## a-InGaZnO4 model prepared by cooling at 270 K/ps, Zn atom (bonded to 4 O; to 5 O without the defect; 3.04 Å from the defect) at an O vacancy holding two H (charge 0; as two H on metals; the missing O was bonded to 1 In, 1 Ga and 2 Zn; nearest metals Ga at 1.9 Å, Zn at 2.1 Å, Zn at 3.1 Å, In at 3.3 Å and In at 3.4 Å)
HSE06 on r2SCAN geometries results
remark: such values missed their lab check; a learned potential made the glass; includes a lasting rearrangement of the glass
quadrupole coupling C_Q of ⁶⁷Zn: 6.3 MHz

## amorphous InGaZnO_x (In/Ga/Zn molar ratio 1/1/4), Zn atom (bonded to 4 O at 1.92 to 2.03 Å), pristine structure from quench run 3
HSE06 on r2SCAN geometries results
remark: such values missed their lab check; a learned potential made the glass
quadrupole coupling C_Q of ⁶⁷Zn: -19.0 MHz